First-principles data

With r²SCAN+U shifted to the HSE06 gap, we obtain for NiMn₃Cl₈ in C222 a refractive index at long wavelengths of 1.81, an electronic permittivity of 3.28, a refractive index at 589 nm of 1.84, a birefringence at long wavelengths of 0.020, a birefringence at 589 nm of 0.022 and a Abbe number of 36. Calculations on YbPd₅Ga₂ in I4/mmm with r2SCAN yield a mean Bader charge (Yb) of 1.51 e, a mean Bader charge (Pd) of -0.56 e and a mean Bader charge (Ga) of 0.64 e.